DFT results

interstitial H near the interface of nitrided SiO2 on 4H-SiC(11-20), 6.8 Å into the 4H-SiC from interface 2, bonded to 1 C at charge +1, bonded to 4 Si at charge -1 by HSE (remark: one site in one model; a metastable level; this method missed its lab check; includes rebonding) => fixed-geometry 0 → -1 level above the valence-band edge of 4H-SiC 2.03 eV, relaxation energy after the vertical transition from charge 0 to -1 0.81 eV, fixed-geometry -1 → 0 level above the valence-band edge of 4H-SiC 0.57 eV, relaxation energy after the vertical transition from charge -1 to 0 0.65 eV, configuration-coordinate difference ΔQ between the 0 and -1 charge states 4.1 amu^½ Å
a-InGaZnO4 model prepared by cooling at 270 K/ps, Zn atom (bonded to 6 O; to 4 O without the defect; 2.86 Å from the defect) at interstitial H (charge -1; as H on metal; nearest metals Ga at 1.5 Å, Zn at 2.5 Å, In at 2.6 Å, Zn at 2.9 Å and In at 3.3 Å) by r²SCAN (remark: not checked against measurements; a learned potential made the glass; usually not the lowest form at this charge; without the cell's charged background, about 0.2 eV higher per unit of positive charge; with the core hole its sign may differ) => initial-state zinc 1s core-electron binding energy minus its mean value in the film without defects -0.55 eV, initial-state Zn 1s core-level shift (CLS) from the same atom's binding energy in the pristine structure -0.31 eV
extra Ga atom in organosilicate glass (SiCOH), CH2 bridge fraction 25%, charge +2 e, most stable site in each amorphous cell, cell-averaged by r²SCAN (remark: this method missed its lab check; the glass is a bond-switching model) => first-neighbour distance of the Ga atom 2.02 angstrom
clean TiN(100) surface, O atom (in C8H10O2Ru; bonded to C, and to Ti of the surface; O-C 1.19 Å, O-surface Ti 2.24 Å) of the adsorbed product of the step Ru(dmbd)(CO)3 → Ru(dmbd)(CO)2* + CO* (dmbd = 2,3-dimethylbutadiene), adsorption density 0.86 nm⁻² by r2SCAN on r2SCAN+rVV10 geometries (remark: the product may have lower forms) => O Bader charge (ground state) -1.26 e, net Bader charge of the core-ionized oxygen atom, core-hole charge included -0.78 e, Bader electron gain ΔN of the adsorbate in response to core ionization (overestimates the transferred charge) 0.60
clean RuAl(110) surface, surface Ru atom (bonded to H, 6 Al and 4 Ru, and to C and B of the adsorbate; 0.1 Å above the adsorbate-free surface's top heavy atom; one of 2 alike) beside intact adsorbed BMe3, adsorption density 1.00 nm⁻² by r2SCAN+rVV10 => Ru–B bond length to the adsorbate 2.59 angstrom
TiSi2 in Fddd, He trapped at a vacancy of Ti, He next to 10 Si and 4 Ti, including the vacancy's formation, He taken from He gas, removed Ti referred to the pure element by RPBE on rescaled r2SCAN geometries (remark: not checked against measurements) => dissolution energy neglecting zero-point vibrations 5.14 eV, E_sol incl. r2SCAN ZPE 5.24 eV
layered hexagonal phase of Al0.75Sc0.25N with a lanthanum cation fraction of 2.08%, constrained to stay flat, 0 GPa, Al35Sc12LaN48 quasirandom supercell, single configuration by HSE06 on r2SCAN+rVV10 geometries (remark: not checked against measurements) => ΔE_VBM with respect to the wurtzite phase (aligned at anion sites) 1.17 eV, conduction band minimum relative to that of the wurtzite phase, anion-aligned -0.38 eV
bare AlN(10-10), surface Al atom (bonded to 3 N, and to C of the adsorbate; 0.2 Å above the adsorbate-free surface's top heavy atom) beside reacted SiMe4 (split into C3H9Si (on Al and N) and CH3 (on Al)), coverage 1.08 per nm² by r2SCAN ΔSCF on r2SCAN+rVV10 geometries (remark: its lab check passed, but had no case like this; other products may be lower) => Al 2p3/2 chemical shift referenced to the substrate's own Al 2p3/2 line 0.32 eV, Al 2p3/2 initial-state shift vs. the substrate line 0.18 eV, final-state component of the Al 2p3/2 CLS (referenced to the substrate line) 0.14 eV
Si-Si bond scission (Si cluster model: Si(SiH3)F2-SiH3, etchant: 2 × HF, solvent: water), associative alternative to the most favorable pathway found, 1 M etchant as a preformed complex, 3 added explicit waters by PBE0-D3(BJ)/SMD//B3LYP-D4 (remark: this method missed its lab check; the vibrations don't confirm a saddle) => Gibbs free energy barrier at 25 °C (largest rise from the reactants or any preceding minimum) 94.7 kJ mol⁻¹
a-InGaZnO (In:Ga:Zn = 1:1:2), O atom (bonded to 1 In, 2 Ga and 1 Zn at 1.89 to 2.44 Å), sample 4, generated by quenching, no defect introduced by r2SCAN with semicore states (remark: such values missed their lab check; a learned potential made the glass) => nuclear quadrupole coupling constant C_Q of ¹⁷O 5.27 MHz
α-cristobalite SiO2(101) with 4.9 single silanols per nm², etch step (*O)3Si(OH) + HCl(g) → (*O)2SiCl(OH) + *OH (HCl breaking the Si-O back bond), 1.63 nm² cell by ωB97M-V//r2SCAN+rVV10 with a CCSD(T) cluster correction (remark: r2SCAN+rVV10 missed its lab check on barriers) => E_a from the adsorbed state 1.40 eV, saddle-point energy relative to the separated reactants 1.08 eV, activation energy of the reverse reaction 0.13 eV, overall activation energy, taken as the largest climb from any state to a later one 1.40 eV
breaking of the Si-O bond in a cluster model of SiO2, Si(OSiH3)(OH)2-OSiH3, on reaction with HF in the aqueous phase, no further explicit waters, etchant at 1 mol/L, associative path by PBE0-D3(BJ)/SMD//B3LYP-D4 (remark: this method missed its lab check; the change with temperature is unreliable) => decadic logarithm of the Eyring–Polanyi rate per bond in s⁻¹ at 80 °C with etchant at 1 mol dm⁻³ -3.4
alpha-Al2O3 in R-3c, Si on Al's site next to interstitial H, charge -1, C3 symmetry by PBEsol at r2SCAN's lattice => H-Si bond distance at the defect site 1.430 angstrom
otherwise Cl-terminated Si(001)-(2×1), reaction SiH2(g) → SiH2* (addition to dangling bonds; the Si atom bridges the two sites) at the two atoms of one dimer (bare Ge and bare Ge), cell cross-section 2.36 nm² parallel to the surface by rev-vdW-DF2//r2SCAN+rVV10 (remark: not checked against measurements; a structure isn't fully relaxed) => ΔE_rxn from the separated reactants to the product -3.06 eV
dissociation of CHBr2⁻ into CBr2 and H⁻ in the gas phase by ωB97M-V//ωB97X-D3(BJ) (remark: not checked against measurements) => energy change on dissociation at 0 K 4.65 eV
gas-phase ion-pair formation e⁻ + SnCl4(thf) → SnCl3(thf)⁺ + Cl⁻ + e⁻, thf: tetrahydrofuran by ωB97M-V//ωB97X-D3(BJ) (remark: not checked against measurements) => thermochemical threshold at 0 K 6.61 eV
MeNH2 adsorbed on bare Cu(111), coverage 1.14 × 10¹⁴ cm⁻², molecular state by rev-vdW-DF2 => shortest interfacial N-Cu bond, adsorbate N to substrate Cu 2.11 angstrom
aqueous reaction Ge(OH)3-OH + HCl (Ge-O bond cleavage), with 3 extra water molecules treated explicitly, 1 mol L⁻¹ preassembled etchant, via an associative pathway by PBE0-D3(BJ)/SMD//B3LYP-D4 (remark: this method missed its lab check; in ωB97M-V/SMD it lies below a neighboring minimum, so is no barrier from that side) => relative Gibbs energy of TS2 (hydrogen transfer, 25 °C, separated reactants as zero) 12.0 kJ mol⁻¹
vapor-phase conversion of RuCl4 and SiCl3 into RuCl3 and SiCl4 by an abstraction mechanism by PW6B95-D3(BJ)//ωB97X-D3(BJ) (remark: the same calculation in ωB97M-V missed its lab check on transition metals' reaction enthalpies; a ground state's spin is unsure) => enthalpy of reaction at 298 K -204.9 kJ mol⁻¹
aqueous conversion of [Mn(C3H4N2)(OH)(H2O)4]⁺ (octahedral, sextet, ligand bound by 1 ring N, protonated at ring N) to [Mn(C3H4N2)(OH)(H2O)3]⁺ (trigonal bipyramidal, sextet, ligand bound by 1 ring N, protonated at ring N), balanced by liquid water; ligand, in any protonation state: pyrazole by ωB97M-V/SMD//B3LYP-D4 with no outer waters (remark: not checked against measurements) => standard Gibbs free energy change at 25 °C 5.5 kJ mol⁻¹
unsupported (112) nanosheet comprising 8 cationic layers of t-HfO2 (P42/nmc), Miller indices refer to a 3.6 × 3.6 × 5.2 Å cell, 1 O per 36 Å² cell on each surface replaced by 2 F each by HSE06 on r2SCAN+rVV10 geometries (remark: not checked against measurements; it may have no barrier to the lower form; only metastable; the k-mesh can miss a band edge) => ionization energy averaged over both surfaces 9.50 eV, mean electron affinity of the two faces 3.47 eV, calculated band-gap energy (counting any surface states) 6.0 eV
Ge, As_Ge-B_Ge associate, at the measured lattice, charge 0, atom: Ge with 3 Ge at 2.45 to 2.47 Å and 1 As at 2.52 Å, 2.5 Å from the defect by r²SCAN => net Bader charge on Ge in the ground state 0.10 e, change in Ge Bader charge relative to the perfect crystal 0.10 e
Ru_i in amorphous Zn2SiO4, defect charge +3, E_F at mid-gap, mean over cells (lowest-energy site in each) by HSE06 on r2SCAN geometries (remark: not checked against measurements; a learned potential made the glass) => solution energy relative to a free ruthenium atom -4.08 eV
vacuum-separated ZrO2 (010) slab containing 4 cation planes and constructed from the nonpolar orthorhombic structure (space group Pbcn), indexed with a = 5.0 Å, b = 5.6 Å, c = 5.2 Å, no adsorbates by HSE06 on r2SCAN+rVV10 geometries (remark: not checked against measurements; the Pbcn crystal isn't quite a minimum; it may have no barrier to the lower form; only metastable; the k-mesh can miss a band edge) => EA (bulk band edge, mean of both faces) -0.41 eV
WN (tungsten nitride) in No. 221, Cu_N, rich limits from the elemental reference phases or the onset of spontaneous vacancy formation, neglecting secondary compound phases by PBEsol on r2SCAN geometries (remark: not checked against measurements) => solution energy of Cu under W-rich conditions, relative to bulk Cu 2.35 eV, solution energy of Cu under N-rich conditions, relative to bulk Cu 3.44 eV
sphalerite-type GaN with Hf occupying 18.8% of the cation sublattice and compensating vacancies occupying 6.25% of it, 0 GPa, Ga36Hf9N48 quasirandom supercell, single configuration by LDA (remark: the same calculation in HSE06 missed its lab check) => calculated band-gap energy (counting any defect levels) 1.2 eV
B3 AlP, N_P, uncharged by PBEsol (partly with r2SCAN force constants) + T-matrix and Boltzmann transport (remark: the same calculation in r2SCAN missed its lab check) => κ_lat(300 K) at a defect concentration of 1×10¹⁷ cm⁻³ 82.6 W/(m K), phonon thermal conductivity at 300 K and a defect density of 1 × 10¹⁸ cm⁻³ 82.2 W/(m K), κ_L at 300 K with 1 × 10¹⁹ defects/cm³ 78.9 W/(m K), lattice thermal conductivity at 300 K for a defect concentration of 1 × 10²⁰ cm⁻³ 61.1 W/(m K), 300 K lattice thermal conductivity at a defect density of 1E21 cm-3 31.5 W/(m K)
a-InGaZnO (In:Ga:Zn = 1:3:2), O atom (bonded to 1 Ga and 2 Zn; 3.00 Å from the defect) at an O vacancy holding two H (charge 0; as two H on metals; the missing O was bonded to 2 In and 1 Ga; nearest metals In at 1.8 Å, Ga at 1.8 Å, In at 2.3 Å, Ga at 3.1 Å and Ga at 3.2 Å) by r²SCAN (remark: not checked against measurements; a learned potential made the glass; with the core hole its sign may differ) => initial-state oxygen 1s core-electron binding energy minus its mean value in the film without defects -0.39 eV, initial-state O 1s core-level shift (CLS) from the same atom's binding energy in the pristine structure 0.03 eV
amorphous In-Zn oxide (In:Zn = 2:1), O atom (bonded to 4 In; 3.13 Å from the defect) at interstitial H (charge -1; as H on metal; nearest metals Zn at 1.6 Å, Zn at 1.7 Å, In at 3.0 Å, Zn at 3.3 Å and In at 3.4 Å) by r²SCAN (remark: not checked against measurements; a learned potential made the glass; usually not the lowest form at this charge; without the cell's charged background, about 0.2 eV higher per unit of positive charge; with the core hole its sign may differ) => initial-state oxygen 1s core-electron binding energy minus its mean value in the film without defects 0.14 eV, initial-state O 1s core-level shift (CLS) from the same atom's binding energy in the pristine structure 0.04 eV
clean Mo(110) surface, bis(cyclopentadienyl)dihydridomolybdenum adsorbed on a full inhibitor layer of acetic acid (bound by AcOH → C2H3O* + O* + ½ H2; 3.9 per nm²), less one molecule per cell,, cell footprint 1.54 nm² by transition-state theory on r2SCAN+rVV10 (remark: not checked against measurements; with estimated vibrations) => k_B T² d ln k_des/dT for molecular desorption at 250 °C 1.36 eV, log10 of the prefactor of molecular desorption in s⁻¹ at 250 °C 18.5, log10 of the molecular desorption rate constant in s⁻¹ at 150 °C 2.2, log10 of the molecular desorption rate constant in s⁻¹ at 250 °C 5.4, log10 of the molecular desorption rate constant in s⁻¹ at 350 °C 7.4
a shorted capacitor of wurtzite Al0.67Sc0.33N (0001) between Al(111) electrodes, 8 cation planes thick, ordered alloy with zigzag chains of the rarer cation, fcc Al strained to fit the film, abrupt single-domain model, with 1/3 O added for each outermost cation at its top interface, polarized away from the top interface by PBEsol on r2SCAN+rVV10 geometries (remark: the same calculation in HSE06 missed its lab check; an electrode reconstructed) => n-type SBH (polarization away from the interface) 1.54 eV, φ_Bn at the interface where P points from the film into the electrode 0.73 eV, p-type SBH (polarization away from the interface) 1.03 eV, p-type Schottky barrier with polarisation pointing towards the interface 1.84 eV
methyl-terminated OSG (SiCOH) with Me/Si ≈ 0.67 (Si27C18O45H54 cell), reaction Si-O + NH3 → Si-NH2 + H-O of one molecule with one Si-O bond, representative scissile bond of 1.61 Å, attacked Si center 4-fold coordinated by O, departing O 2-fold by Si with a bond angle of 139° by transition-state theory on r2SCAN+rVV10 (remark: not checked against measurements; the glass is a bond-switching model; no tunnelling or back reaction) => decadic logarithm of the kinetic prefactor in s⁻¹ with the zero-point vibrational term at 25 °C 12.7, lg k at 400 °C (rate constant k in s⁻¹, reactant molecule already beside the bond) -2.6, log10(r/s⁻¹) for the per-bond rate r at 400 °C and an equilibrium gas pressure of 1 bar -7.8, decadic logarithm of the kinetic prefactor in s⁻¹ with the zero-point vibrational term at 400 °C 11.8, lg k at 900 °C (rate constant k in s⁻¹, reactant molecule already beside the bond) 3.3, log10(r/s⁻¹) for the per-bond rate r at 900 °C and an equilibrium gas pressure of 1 bar -2.2